## Sc3ReB7 (Cmcm)
r2SCAN meta-GGA results
formation energy: -0.8 eV per atom